Calculated properties

| Compound | Space group | System | Functional | Result | observed |
|---|---|---|---|---|---|
| Mn2FeGa | P4/mmm | - | PBEsol | lattice constant a 3.816 Å; lattice constant c 3.181 Å; density 8.437 g/cm³; mean distance to the nearest neighbour 2.484 Å | - |
| tetragonal SrSnP | P4/nmm, tetragonal | - | PBEsol | lattice constant a 4.320 Å; lattice constant c 8.888 Å; density 4.750 g/cm³; mean distance to the nearest neighbour 2.644 Å | a = 4.345, c = 8.942 Å (NbCrN type) |
| orthorhombic InAl$_{2}$NAs$_{2}$ | Imm2, orthorhombic | -1.5% biaxial strain in the (100) plane | HSE06 | lattice constant a 3.911 Å; lattice constant b 11.18 Å; lattice constant c 5.282 Å; density 4.783 g/cm³; mean distance to the nearest neighbour 2.116 Å; shortest distance from N to its first shell of neighbours 1.855 Å | - |
| tetragonal IrRh$_{2}$Zn | I4/mmm, tetragonal | - | r²SCAN | lattice constant a 3.810 Å; lattice constant c 7.546 Å; density 14.05 g/cm³; mean distance to the nearest neighbour 2.681 Å | - |
| monoclinic MgCd$_{2}$ZnSO$_{3}$ | Pm, monoclinic | +0.8% uniaxial strain along [010] | HSE06 | lattice constant a 5.631 Å; lattice constant b 3.621 Å; lattice constant c 6.222 Å; density 5.165 g/cm³; mean distance to the nearest neighbour 2.079 Å; shortest distance from Mg to its first shell of neighbours 1.989 Å | - |
| In7Al | Fm-3m | - | r²SCAN | lattice constant a 9.292 Å; density 6.877 g/cm³; mean distance to the nearest neighbour 3.285 Å | - |
| trigonal MgTlO$_{6}$I | P312, trigonal | at 12 GPa | HSE06 | lattice constant a 5.068 Å; lattice constant c 4.518 Å; density 7.463 g/cm³; mean distance to the nearest neighbour 1.907 Å; shortest distance from O to its first shell of neighbours 1.851 Å; longest distance from O to its first shell of neighbours 1.995 Å | - |
| triclinic Mg$_{4}$Si$_{3}$GeN$_{8}$ | P1, triclinic | +1.2% uniaxial strain along [010] | r²SCAN | lattice constant a 5.023 Å; lattice constant b 5.391 Å; lattice constant c 6.461 Å; density 3.475 g/cm³; mean distance to the nearest neighbour 1.832 Å; shortest distance from Si to its first shell of neighbours 1.736 Å | - |